Simulation summary

Task: estimate the r2SCAN+rVV10 result for Rb₂HfSeS₂ (Cmcm, No. 63).
Answer: field gradient Vzz (Rb) 3.19 ×10²¹ V/m², field gradient's asymmetry (Rb) 0.97, quadrupole coupling size (Rb) 10.3 MHz, highest NQR line (Rb) 5.91 MHz, field gradient Vzz (Hf) 14.1 ×10²¹ V/m² and field gradient's asymmetry (Hf) 0.43

Q: What does r²SCAN give for Ni₅Rh₆Pt (Cmmm, No. 65)?
A: The states at Fermi level with spin-orbit coupling is 1.11 per eV per atom and the cohesive energy with spin-orbit coupling is 4.94 eV/atom.

Q: What does r2SCAN + SOC give for Cs₂TlGaCl₆ (Fm3̄m, No. 225)?
A: The r2SCAN gap with the coupling is 2.65 eV.

Q: What does r²SCAN give for KBaAu₃H₆ (R3, No. 146)?
A: The hole mass (in the ab plane) is 3.9 m_e and the hole mass (along c) is 8.7 m_e.

Q: What does r2SCAN+U give for Cs4CaNi3F12 (R-3m)?
A: The elastic constant (C11) is 82.5 GPa, the elastic constant (C12) is 32.4 GPa, the elastic constant (C13) is 34.5 GPa, the elastic constant (C33) is 101 GPa, the elastic constant (C44) is 24.1 GPa and the elastic constant (C14) is -1.2 GPa.

Task: estimate the r2SCAN+U+rVV10 result for TlCrI4 (C2/c).
Answer: mean Bader basin volume (Tl) 34.9 Å³, mean Bader basin volume (Cr) 11.7 Å³ and mean Bader basin volume (I) 44.7 Å³

Task: estimate the r2SCAN+rVV10 result for CsEuBrCl2 (P4/mbm).
Answer: volume 35.2 Å³/atom

Q: What does r²SCAN give for ScFeCo₄ (F4̄3m, No. 216)?
A: The magnetic moment is 1.48 μB/atom.

Q: What does r²SCAN give for Y₂PtAuIn₄ (Amm2, No. 38)?
A: The interband ε2 (3 eV) is 14 and the interband ε2 (5 eV) is 6.6.

Q: What does r2SCAN+U give for antifluorite Li₆CoO₄?
A: The gap slope with pressure is -7.0 meV/GPa, the calculated gap slope with log volume is 0.66 eV, the calculated least direct gap slope with log volume is 0.66 eV, the log moment slope with log volume is 0.03 and the hydrostatic bulk modulus is 94.4 GPa.

Q: What does r²SCAN give for ZrInAl2 (I-4m2)?
A: The shear modulus is 77.3 GPa, the Young's modulus is 185 GPa, the Poisson ratio is 0.19, the density is 5.69 g/cm³, the hydrostatic bulk modulus is 101 GPa and the universal anisotropy index is 0.45.

Task: estimate the r2SCAN+U+rVV10 result for KHg₂MnCl₈ (P1̄, No. 2).
Answer: energy above hull 45 meV/atom, density 4.24 g/cm³ and formation energy with spin-orbit coupling -1.155 eV/atom

Q: What does r2SCAN+rVV10 give for Cs4AuBr7 (C2/m)?
A: The nearest neighbours (Au–Br) is 2.44 Å, the nearest neighbours (Br–Br) is 2.78 Å and the nearest neighbours (Cs–Br) is 3.48 Å.

Task: estimate the r²SCAN result for RuIr6Ga (P4/mmm).
Answer: nearest neighbours (Ir–Ir) 2.68 Å, nearest neighbours (Ru–Ir) 2.68 Å and nearest neighbours (Ir–Ga) 2.71 Å

Q: What does r²SCAN give for Ca₂Mg₃Rh (R3̄m, No. 166)?
A: The formation energy is -0.19 eV/atom.

Q: What does r2SCAN+rVV10 give for CuScSnTe₃ (Cmcm, No. 63)?
A: The electrons per atom (filled shells, Cu 3d) is 9.8, the band centre from the valence band top (filled shells, Cu 3d) is -2.69 eV, the electrons per atom (filled shells, Sc 3d) is 1.8, the band centre from the valence band top (filled shells, Sc 3d) is -2.56 eV, the electrons per atom (filled shells, Sn 5s) is 1.9 and the band centre from the valence band top (filled shells, Sn 5s) is -6.54 eV.

Q: What does r²SCAN give for Lu₂PuO₆ (Immm, No. 71)?
A: The electron density of states mass is 9.1 m_e, the effective density of conduction states at 300 K is 6.9e+20 per cm³, the distance to the next conduction band of its spin is 0.40 eV, the hole mass is 1.5 m_e, the hole density of states mass is 2.4 m_e and the effective density of valence states at 300 K is 9.5e+19 per cm³.

Task: estimate the r²SCAN result for Sr3Cu4As4 (P-3m1).
Answer: states at the Fermi level per eV per atom of its element (Sr 4d) 0.21, states at the Fermi level per eV per atom of its element (Cu 3d) 0.28, states at the Fermi level per eV per atom of its element (As 4s) 0.016 and states at the Fermi level per eV per atom of its element (As 4p) 0.64

Q: What does r2SCAN+rVV10 give for C₁₀H₁₆ClNO (P2₁, No. 4)?
A: The electrons per atom (filled shells, N 2p) is 3.5, the band centre from the valence band top (filled shells, N 2p) is -7.15 eV, the electrons per atom (filled shells, Cl 3p) is 5.7 and the band centre from the valence band top (filled shells, Cl 3p) is -0.93 eV.

Q: What does r²SCAN give for Ba₄Sr₄Cu₇CoO₂₄ (Cm, No. 8)?
A: The magnetisation is 0.041 T and the spin polarisation at Fermi level is -31 %.

Task: estimate the r²SCAN result for CaPtSi₂ (Cmcm, No. 63).
Answer: shear modulus 45.0 GPa, Young's modulus 118 GPa, Poisson ratio 0.32, density 6.50 g/cm³, hydrostatic bulk modulus 105 GPa and universal anisotropy index 0.26

Task: estimate the r2SCAN+U result for Fr₂KVF₆ (R3̄m, No. 166).
Answer: field gradient Vzz (Fr) 1.45 ×10²¹ V/m², field gradient's asymmetry (Fr) 0.00, field gradient Vzz (K) -0.041 ×10²¹ V/m², field gradient's asymmetry (K) 0.00, quadrupole coupling size (K) 0.060 MHz and highest NQR line (K) 0.030 MHz

Task: estimate the r2SCAN+U result for Rb3CeF6 (Fm-3m).
Answer: volume 23.7 Å³/atom

Q: What does r2SCAN+rVV10 give for SrCaZnSbP (Cmc2₁, No. 36)?
A: The electron effective mass is 0.62 m_e.